DFT results

Fe2WB2 in P4/mbm | DFT (r2SCAN) | bulk modulus B0: 274 GPa
OsRe2Mo in Pmm2 | DFT (r2SCAN) | bulk modulus B0: 361 GPa
Ge2SiAs in R-3m | r2SCAN+D4 | bulk modulus B0: 44 GPa
Rh2Cr3O12 in R-3 | r2SCAN+U | bulk modulus B0: 35 GPa
BeSi2O5 in Ccc2 | DFT (r2SCAN) | bulk modulus B0: 79 GPa
FeReB in Pnma | DFT (r2SCAN) | bulk modulus B0: 291 GPa
InCsSb2As2 in C2221 | r2SCAN+rVV10 | bulk modulus B0: 19 GPa
NaMoO2 in R-3m | r2SCAN+U | bulk modulus B0: 107 GPa